| Compound | Space group | Case | Method | Remark | Result |
|---|---|---|---|---|---|
| NbWAl10 | No. 149 | +0.75% biaxial strain in the (0001) plane | MACE-MPA-0 (machine-learned potential) | - | energy relative to the unstrained cell 1.483 meV/atom; mean in-plane stress, positive in tension 2.004 GPa |
| KNaNiF4 | P4/mmm | - | PBE+U | - | net magnetic moment 0.00 μB per atom |
| niobium phosphide (NbP) | No. 216 | - | PBEsol | - | volume 21.1 Å³ per atom |
| C14 YOs2 | - | -1.5% biaxial strain in the (0001) plane | PBEsol | - | volume 17.2 Å³ per atom |
| Hf3SnO8 | No. 221 | - | LDA | - | calculated smallest direct gap 0.300 eV |
| MgCdZnS3 | P3m1 | -1.2% biaxial strain in the (0001) plane | PET-OMat-S+D3(BJ) (machine-learned potential) | - | volume 21.9 Å³ per atom |
| ordered Ge0.5Sn0.5S | No. 99 | - | LDA | without LO-TO splitting | highest zone-center phonon frequency 215 cm⁻¹ |
| CrO | P42/mmc | +0.8% biaxial strain in the (001) plane | PBEsol | - | mean electron effective mass 0.63 electron masses |
| B2 LaMg | Pm-3m | - | PET-MAD-S 1.6 (machine-learned potential) | - | bulk modulus 33 GPa |
| InAuSb2 | No. 156 | - | PET-MAD-S 1.6 (machine-learned potential) | - | elastic constant C44 6.10 GPa; Poisson's ratio (Hill average) 0.437; longitudinal speed of sound in a polycrystal 2.868 km/s; transverse speed of sound in a polycrystal 0.961 km/s; elastic Debye temperature 102.7 K |
| Zr3TaTi4Si8 | Pmm2 | - | r²SCAN | doubtful: it includes the strain energy of another functional's geometry | formation energy -0.47 eV per atom |
| Pb | Im-3m | - | PBE | - | density of states within about 0.2 eV of the Fermi level 0.606 states/eV per atom; mean Fermi velocity 12.72 10⁵ m/s |
| Hf2Co21C6 | Fm-3m | - | PBE | - | volume 9.8 Å³ per atom |
| ordered Ni2Ge0.5Sn0.5 | No. 187 | - | SevenNet-l3i5 (machine-learned potential) | - | lowest optical phonon at the zone centre (negative if imaginary) -49.44 cm⁻¹ |
| CaCdZnO3 | No. 156 | -1.5% biaxial strain in the (0001) plane | PBEsol | - | lattice constant a 3.460 Å; lattice constant c 17.15 Å; density 4.966 g/cm³; mean distance to the nearest neighbour 2.073 Å; shortest distance from Ca to its first shell of neighbours 2.152 Å; longest distance from Ca to its first shell of neighbours 2.251 Å |
| GaAlPSb | No. 160 | - | PBE+D4 | without LO-TO splitting | highest zone-center phonon frequency 382 cm⁻¹ |
| ReIrCu2N6 | R-3 | at 4 GPa | LDA | - | density of states within about 0.2 eV of the Fermi level 0.586 states/eV per atom |
| Cs2Se3 | No. 36 | - | PBEsol | doubtful | mean electronic relative permittivity 6.263; long-wavelength refractive index (mean over directions) 2.503 |
| CoCu3In4 | No. 156 | - | PBE | - | formation energy 0.35 eV per atom |
| Sn3GeSi2N8 | Pm | +1.6% biaxial strain in the (010) plane, other dimensions held | PBE | doubtful | hole mass (harmonic mean over directions) 2.072 m_e |
| Fe2PCl | No. 115 | - | PBE | - | net magnetic moment 1.02 μB per atom |
| Ba2SiVS6 | No. 164 | on the lattice of Ba2TiVS6 | PBEsol | - | calculated band gap 0.00 eV |
| ordered CdSe0.75Te0.25 | No. 156 | - | PBEsol | - | volume 29.6 Å³ per atom |
| Ta2Nb4AsP5 | No. 44 | -1.5% biaxial strain in the (001) plane | PBEsol | - | energy relative to the unstrained cell 8.376 meV/atom; mean in-plane stress, positive in tension -5.713 GPa |